With v2-sregTM, we obtain for a (001)-cut slab of MnAsSe (≈8-Å-thick layer with the outermost As substituted by Bi, indices in the ordered crystal's lattice basis) (remark: doubtful) an electron affinity of 4.32 eV. Calculations on a (010) slab of Sn5S6 (space group #12) (slab thickness = 11.2 Å) with HSE06 yield an electron affinity of 4.10 eV. With PBEsol, we obtain for a (010) slab of MgCdS2 (space group #59) (slab thickness = 7.9 Å) an electron affinity of 4.20 eV. Calculations on a (11-20) slab of LaIrCoO6 (space group #149) (slab thickness = 5.0 Å) with PBEsol (remark: doubtful) yield an electron affinity of 5.35 eV.